Simulation summary

1. third saddle point along the reaction coordinate for Si–Ge cleavage by OH⁻ in water (SiGe modeled as a Si(GeH₃)(OH)₂-GeH₃ cluster), 2 further explicit waters, etchant at 1 mol/L, associative path; at this point: H transfer: B3LYP-D4/C-PCM Si–Ge_LG distance (LG: leaving group) 4.143 angstrom, imaginary frequency magnitude 1396 cm⁻¹
2. In-Ga-Zn oxide (amorphous, 1:3:6 metal atomic ratio), O atom (bonded to 1 Ga and 2 Zn; 2.77 Å from the defect) at an O vacancy holding one H (charge +1; as H on metal; the missing O was bonded to 1 Ga and 3 Zn; nearest metals Ga at 1.8 Å, Zn at 2.0 Å, Zn at 2.3 Å, Zn at 2.8 Å and Ga at 3.4 Å): r²SCAN (remark: such values missed their lab check; a learned potential made the glass) C_Q (e²qQ/h) of ¹⁷O 4.25 MHz, EFG asymmetry parameter η 0.50
3. zinc blende cadmium(II) telluride (F4̄3m, cubic), indium replacing cadmium next to a tellurium vacancy (InCd–VTe), charge -1, atom: Cd with 1 Cd at 2.78 Å and 3 Te at 2.95 to 3.24 Å, 2.1 Å from the defect: r²SCAN (remark: the vacancy's electrons may be shared out unevenly) net Bader charge on Cd in the ground state 0.37 e, Bader charge difference Δq of Cd (defective minus pristine crystal) -0.23 e
4. alpha-quartz SiO2 (P3221), C on Si's site next to interstitial Na, in its lowest form at each charge: HSE (remark: the pair may not be bound; energies and stresses disagree on it; not checked against measurements) d(ET − EV)/dp, +2/+1 level -156 meV/GPa, d(EC − ET)/dp, +2/+1 level 261 meV/GPa
5. zinc blende ZnSe (F4̄3m, cubic), silicon replacing selenium (SiSe), neutral, 2 unpaired electrons: r²SCAN (remark: rough, as its electronic state depends on the k-points) Si off-site displacement Δr 0.04 angstrom
6. one Ni atom incorporated in the a-SiC:H network with 42% H, charge 0, mean over cells' lowest sites: r²SCAN (remark: this method missed its lab check; the glass is a bond-switching model) shortest interatomic distance from Ni 1.77 angstrom
7. amorphous In-Ga-Zn oxide (In:Ga:Zn = 5:1:3), O atom (of a hydroxyl; neighbours Zn at 2.15 Å (which has 4 O), In at 2.22 Å (6 O), Zn at 2.33 Å (5 O); H at 0.968 Å; 0.97 Å from the defect) at interstitial H (charge -1; as a hydroxyl; nearest metals Zn at 2.5 Å, Zn at 2.8 Å, In at 2.8 Å, In at 2.8 Å and Zn at 2.8 Å): LAK ΔSCF on r²SCAN geometries (remark: a learned potential made the glass; it may ionize in a larger cell; metals trap two of the electrons, and in HSE06 such forms are almost never as stable as charge +1; includes a lasting rearrangement of the glass; without the cell's charged background, about 0.2 eV higher per unit of positive charge) ΔBE(O 1s) relative to the O mean in the defect-free film 1.32 eV
8. amorphous InZnO_x (In/Zn = 1/2), Zn atom (bonded to 4 O at 1.92 to 2.06 Å), defect-free, quenched sample 5: r²SCAN with semicore states (remark: such values missed their lab check; a learned potential made the glass) C_Q(⁶⁷Zn) 22.7 MHz
9. an α-In2Se3-type monolayer of AlInSe2Te (Se-Al-Te-In-Se from the bottom), the polar form is the one with its fourfold metal below, in a form that is polar, but stacked as AbBaC, on the polar form's lattice: r²SCAN (remark: not checked against measurements) relative energy with respect to the polar structure -17.58 meV per 5-atom cell
10. amorphous SiO2 on amorphous InGaZnO4, O atom (bonded to 1 H at 1.02 Å and 2 Ga at 1.86 to 2.02 Å; bonded to the added H; 4.2 Å into the amorphous InGaZnO4 from the interface) at a Ga vacancy with added H (charge -2; 3.0 Å into the amorphous InGaZnO4 from the interface) in a stack: r²SCAN ΔSCF on HSE06 geometries (remark: atoms' shifts narrowly missed their lab check; one small model of the interface; includes a wider rearrangement of the stack) O 1s binding energy shift with respect to the same atom without the defect -0.06 eV
11. anatase TiO2 (I41/amd), N on O's site next to N on O's site, charge +1, spin 1/2, about Cs symmetry, nucleus: O with 3 Ti at 1.92 to 1.99 Å, 2.9 Å from the atom with the most spin, mean of 2 alike: r²SCAN on HSE06 geometries (remark: this charge is never the stable one; in a test radical the isotropic part was over 25% off the all-electron value) ¹⁷O isotropic hyperfine coupling constant -4.22 MHz, electron–nuclear dipolar coupling constant T for ¹⁷O (A∥ = A_iso + 2T) -2.58 MHz
12. substitutional Zn on a top-layer Si site of the Si/Ti-terminated C54 TiSi₂(131) surface, axes a < b < c: rev-vdW-DF2 vertical position of Zn above the clean surface's outermost atoms 0.38 angstrom, displacement Δr of Zn from its nominal lattice site 0.39 angstrom, distance from the zinc atom to its nearest titanium neighbor 2.65 angstrom, distance from the zinc atom to its nearest silicon neighbor 2.68 angstrom, Zn Bader charge -0.28 e, maximum host-atom displacement 0.08 angstrom
13. the reaction Al(CH2CHCH2)Cl* → AlCl* + CH2CHCH2* on Al-terminated NiAl(100): harmonic transition-state theory on optB88-vdW//rev-vdW-DF2 (remark: the same calculation in rev-vdW-DF2 missed its lab check on barriers; the saddle has no imaginary mode on a rigid slab; the barrier may be too low, as DFT didn't follow the whole path) lg(k_fwd/s⁻¹) at 200 °C 10.0, lg(k_fwd/s⁻¹) at 300 °C 10.4, lg(k_fwd/s⁻¹) at 400 °C 10.7, log10(k_rev/s⁻¹) at 300 °C, per site at unit coverages 3.1
14. monoclinic HfO₂(1̄11), starting from the bare surface, with 2 Br put in place of O at 3.1 per nm², recoil ejection of Hf from the surface, kick along the outward normal to the Hf atom, which has 5 Hf-O and 2 Hf-Br bonds to the surface and lies 2.43 Å below the highest atom, 1.31 nm² cell at 0 K, one trajectory after a recoil of 18.24 eV, the departing fragment being the kicked atoms with any ligands that hung on them, less any that have broken away: r²SCAN molecular dynamics (remark: may be off, as the trajectory didn't conserve energy well) surface-ward force on the departing fragment at 172.72 fs 2.44 eV/Å, surface-ward force on the departing fragment at 271.72 fs -3.93 eV/Å, surface-ward force on the departing fragment at 316.24 fs 1.15 eV/Å, surface-ward force on the departing fragment at 365.6 fs -0.78 eV/Å
15. amorphous La2Si2O7, reaction La-O + NH3 → La-NH2 + H-O of one molecule with one La-O bond, at one 2.16 Å bond picked for a low transition state and for a low product, with the attacked La bonded to 6 O, and the leaving O to 3 La at angles of 127° and 138° to the bond: PBE0-D3(BJ) on r²SCAN+rVV10 geometries (remark: a learned potential made the glass; the attacked bond doesn't fully break) theoretical supercell bandgap at the Γ point in the transition state 5.85 eV, theoretical product-state energy gap of the cell at the Gamma point 5.96 eV
16. reaction Rh(EtCp)(chd)* → Rh(cyclo[CH2CHCHCHCHCH])(EtCp)* + H* on Rh(211) precovered with 7.9 NH per nm², 1.78 nm² cell, chd: 1,3-cyclohexadiene: optB88-vdW//rev-vdW-DF2 (remark: the same calculation in rev-vdW-DF2 missed its lab check on clean surfaces' barriers; it binds differently on the clean surface) ETS(covered) − ETS(clean), both relative to the gas phase 3.29 eV